{"formula": "Ge6SnSe8", "sg": "R-3", "case": "+2.4% shear strain between [1-100] and [0001]", "xc": "HSE06", "theoretical band gap [eV]": 0.85}
{"formula": "HfGeO₄", "sg": "Cmmm", "xc": "HSE06", "elastic Debye temperature [K]": 594.7}
{"formula": "Al₂CsAgO₄", "sg": "P6̄m2", "xc": "r2SCAN", "energy of formation [eV per atom]": -2.03}
{"formula": "MgTaAu₆", "sg": "P4/mmm", "xc": "PBEsol", "density of states within about 0.2 eV of the Fermi level [states/eV per atom]": 0.630}
{"formula": "C14H12F12I2N2", "sg": "P-1", "case": "at 2 GPa", "xc": "HISS", "theoretical smallest direct gap [eV]": 5.631}
{"formula": "K₂Te₅", "sg": "C2/m", "xc": "r2SCAN", "volume [Å³ per atom]": 38.0}
{"formula": "LaY₃Ge₂Mo₂O₁₆", "sg": "C2", "case": "+3% equibiaxial strain in (010)", "xc": "r2SCAN", "volume [Å³ per atom]": 12.8}
{"formula": "WRh₇", "sg": "Fm3̄m", "xc": "LDA", "density of states within about 0.2 eV of the Fermi level [states/eV per atom]": 0.949}
{"formula": "C₆H₁₀S₂", "sg": "P2₁/c", "case": "+1.5% equibiaxial strain in (001)", "xc": "r²SCAN+D3(BJ)", "theoretical band gap [eV]": 3.74}
{"formula": "Cd₂ZnTe₃", "sg": "P3m1", "xc": "PBEsol", "density [g/cm³]": 5.805, "mean distance to the nearest neighbour [Å]": 2.727, "lattice constant a [Å]": 4.486, "lattice constant c [Å]": 22.09, "mean distance from the Te site to its 4 nearest neighbours [Å]": 2.754}
{"formula": "Co2Cu7", "sg": "P-31m", "xc": "PBEsol+DMFT", "largest lasting moment of a d shell in the paramagnet [μB]": 0.922, "largest instantaneous moment of a d shell [μB]": 1.607, "mass enhancement of the quasiparticles": 2.461}
{"formula": "Co", "sg": "R-3m", "experimental value": "Co (P63/mmc): shear modulus 77.5 GPa (0 K), Young's modulus 209 GPa (298 K)", "xc": "r2SCAN", "density of states within about 0.2 eV of the Fermi level [states/eV per atom]": 0.828, "mean Fermi velocity [10⁵ m/s]": 3.700, "spin polarisation near the Fermi level [%]": -69.55, "shear modulus (Hill average) [GPa]": 90.64, "Young's modulus (Hill average) [GPa]": 239.0, "elastic constant C11 [GPa]": 349.3}